DFT results

anti-Ruddlesden–Popper Ca₄As₂O (1 0 0) [I4/mmm, No. 139] (film 6.7 angstroms in thickness) was studied in r²SCAN+rVV10, where its surface energy σ equals 1.21 J m-2.
WMoN₂ [Pmm2, No. 25] was studied in PET-OMat-S (machine-learned potential), where its formation energy per atom equals -0.31 eV per atom.